Computed values

formula, symmetry, method, R(450 nm) [%], R(550 nm) [%], R(633 nm) [%], R(650 nm) [%]
Y2PdAl3, P63/mmc, DFT-r2SCAN, 46, 54, 54, 54
Hf3Zn, Pm-3m, DFT-r2SCAN, 55, 64, 64, 64
Ca12Ag6Sn, Im-3, DFT-r2SCAN, 60, 61, 59, 60
YRuGa2, Pnma, DFT-r2SCAN, 48, 50, 51, 51
La2YScTe4, P2/m, r2SCAN+rVV10, 15, 16, 30, 32
ScZn2Si2, C2/m, DFT-r2SCAN, 50, 52, 53, 54
Ca2PdSi, R3m, r2SCAN+rVV10, 37, 49, 65, 67
Zr4Pt, I4/m, DFT-r2SCAN, 56, 58, 62, 63
CaNiZn, P63/mmc, DFT-r2SCAN, 59, 60, 61, 61
Nb5VSb2, P-4m2, DFT-r2SCAN, 56, 59, 59, 59
ordered In0.5Ga0.5, Pmmn, DFT-r2SCAN, 90, 90, 91, 91
CaRu4B4, P42/n, DFT-r2SCAN, 48, 47, 46, 46
SrPtZn11, C2/m, DFT-r2SCAN, 65, 67, 70, 70
Y2SbSe, Pmmn, r2SCAN+rVV10, 33, 28, 23, 22
Zr2Rh2Ag, P4/mbm, DFT-r2SCAN, 47, 46, 49, 49
Mg3In4, Cmmm, DFT-r2SCAN, 84, 84, 83, 84
CaNi2Zn9, I41/amd, DFT-r2SCAN, 63, 61, 65, 66
Zr8Rh3Cu, P4/mmm, DFT-r2SCAN, 56, 60, 59, 59
UCoGe, P63/mmc, DFT-r2SCAN, 50, 54, 55, 55
AgRh5S8, F-43m, DFT-r2SCAN, 42, 43, 42, 42
Cr5Os, P4/mmm, DFT-r2SCAN, 59, 59, 58, 57
Ca2InSn3, Cmmm, DFT-r2SCAN, 67, 72, 71, 71
LaMg11Pd, C2/m, DFT-r2SCAN, 67, 72, 75, 75
ScZrPt2Sn2, R3m, DFT-r2SCAN, 53, 47, 39, 37
CuAuIn2, Amm2, DFT-r2SCAN, 77, 77, 76, 75
Gd2Mn3Cu9P7, P-6, DFT-r2SCAN, 46, 49, 50, 50
La2Pt9Zn, Cmmm, DFT-r2SCAN, 56, 61, 61, 61
Mg3Rh4Si, R-3m, DFT-r2SCAN, 48, 52, 56, 56
Tl8HgS4, R-3m, r2SCAN+rVV10, 38, 38, 41, 42
La9Al3O2, P-3m1, DFT-r2SCAN, 60, 59, 64, 65
Ag5ZnGa4, C2/m, DFT-r2SCAN, 75, 76, 76, 75
Sc2Ir3Ga, P-3m1, DFT-r2SCAN, 40, 52, 57, 59